Computed values

| Compound | Symmetry | System | Method | Remark | Result |
|---|---|---|---|---|---|
| orthorhombic Pt-Pd compound Pt5Pd4 | Immm | (001) slab, 17.5 Å thick layer | GGA-PBEsol | - | calculated VBM–CBM gap 0.0 eV |
| Sc3IrRh2Sn3 | P-62m | - | r²SCAN | - | calculated VBM–CBM gap 0.0 eV |
| orthorhombic barium orthosilicate | - | Rb atom occupying a Ba lattice site (Rb_Ba) (7-fold site), 1 of 8 replaced | GGA-PBEsol | - | substitutional energy 4.8 eV |
| La6SbBi5 | C2/m | (010) surface, 20.8 Å film | r²SCAN | - | work function Φ 3.6 eV |
| tetragonal Ba-Mg-Ga compound Ba5Mg4Ga | P4/mmm | (101) slab, 8.1 Å thick layer | SG4 | - | calculated VBM–CBM gap 0.0 eV |
| orthorhombic MgZn2S3 (magnesium zinc sulfide) | Imm2 | (010) slab, 5.8 Å thick layer | OFR2 | doubtful: it includes the strain energy of another functional's geometry | E_surf 0.6 J/m² |
| tetragonal Ru3PtGeSi3 | P4mm | (110) slab, 4.2 Å thick layer | r²SCAN+SOC | doubtful: it includes the strain energy of another functional's geometry | E_surf 1.2 J/m² |
| tetragonal In3NSb2 | I-4m2 | - | r²SCAN+D3(BJ)-ATM | - | heat of formation 0.1 eV atom⁻¹ |